Calculated properties

PdAsO4 in I4_1md, #109, (110) face, d_slab = 9.2 Å
functional: r2SCAN
surface formation energy: 0.35 J/m²

AsSeS in P1, #1, neutral As vacancy (site 2 of 2), 36-atom cell, chemical potentials of the pure elements
functional: r2SCAN+D4
remark: doubtful
formation energy: 1.16 eV

BaSrPt2Te2 in Imm2, #44
functional: PBEsol
compression modulus: 66 GPa

Ba3Au2Zn2As4 in C2/m
functional: PBEsol
a-axis length: 7.678 Å
b lattice parameter: 4.438 Å
lattice constant c: 16.40 Å
volumetric mass density: 7.348 g cm⁻³
mean NN distance: 2.762 Å
mean separation ⟨d⟩ between barium and its 12 closest neighbors: 3.451 Å

Cs2CaI4 in I4/mmm, #139, Cl incorporated on the I sublattice (2-fold site), 1 of 20 replaced
functional: HSE06
remark: doubtful: it includes the strain energy of another functional's geometry
ΔE_sub: -0.71 eV

Hf5BN4 in I4/m, O substituting for N, 1 in 12
functional: r2SCAN+D3(BJ)
ΔE_sub: -1.20 eV

WC-type niobium nitride, Ru incorporated on the Nb sublattice, 1 of 18 replaced
functional: HSE06
ΔE_sub: 3.94 eV

Th3P4-type La3Te4, neutral interstitial He atom, 28-atom supercell, Te-rich conditions
functional: PBEsol
formation energy: 1.26 eV